DFT results

Cd3Zn2Te3Se2 (Cm) | HSE | calculated electronic band gap 1.52 eV
La6Ir2PtNi (R3, #146), point defect Cu_Pt, 1 out of 4 | r²SCAN | ΔE_sub 2.39 eV